{"compound": "Sr2CaZr3O9", "space_group": "P4/mmm", "method": "r2SCAN+rVV10", "energy of formation [eV per atom]": -3.6}